DFT results

tetragonal AuPt₄Ca₂Si₃ (space group P4̄m2) by r2SCAN => volume 18.2 Å³/atom
tetragonal Zn₃AgLa₄ (space group P4/mmm) by r2SCAN => volume 26.8 Å³/atom
tetragonal CuPt₄Mg₂Si₃ (space group P4̄m2) by r2SCAN => volume 16.2 Å³/atom
monoclinic NiTeI₂ (space group P2₁/m) by r2SCAN+U+rVV10 => volume 32.9 Å³/atom